baddeleyite-type HfO2, W_Hf-Zr_Hf, charge +1, spin 1/2, about C1 symmetry, nucleus: Zr with 7 O at 2.04 to 2.29 Å, part of the defect, 3.45 Å from the atom with the most spin by HSE06 (remark: hardly checked against measurements for such a metal; the isotropic part is numerically unsure by about 3 MHz; the isotropic part lacks core polarization) -> principal ⁹¹Zr hyperfine value (smallest in size) -1.14 MHz, principal ⁹¹Zr hyperfine value (middle in size) -1.57 MHz, principal ⁹¹Zr hyperfine value (largest in size) -2.01 MHz
HfZrO4 in Pc, Ta_Hf-Y_Hf, polar orthorhombic phase, Hf and Zr in alternate (001) planes, charge +1, spin 1/2, about C1 symmetry, nucleus: Zr with 7 O at 2.04 to 2.26 Å, 3.13 Å from the atom with the most spin by HSE06 (remark: a lower, rearranged state exists; the isotropic part is numerically unsure by about 3 MHz; the isotropic part lacks core polarization) -> principal ⁹¹Zr hyperfine value (smallest in size) 4.23 MHz, principal ⁹¹Zr hyperfine value (middle in size) 4.87 MHz, principal ⁹¹Zr hyperfine value (largest in size) 5.36 MHz
monoclinic ZrO2 in P21/c, La on Zr's site next to Sc on Zr's site, charge -1, spin 1/2, about C1 symmetry, nucleus: Zr with 7 O at 2.06 to 2.23 Å, 3.11 Å from the atom with the most spin by HSE06 (remark: this charge is never the stable one; the isotropic part is numerically unsure by about 3 MHz; the isotropic part lacks core polarization) -> principal ⁹¹Zr hyperfine value (smallest in size) 4.82 MHz, principal ⁹¹Zr hyperfine value (middle in size) 4.94 MHz, principal ⁹¹Zr hyperfine value (largest in size) 5.60 MHz